Computed values

Within r2SCAN, Mn substituting for Al at the (112)[1-10] symmetric tilt grain boundary in θ-CuAl2 (substituting for Al 0.2 Å from the boundary plane, one solute atom per 0.83 nm²) (remark: not checked against measurements) is found to have a solute binding energy relative to a substitutional site in bulk CuAl$_{2}$, negative if bound of -0.22 eV.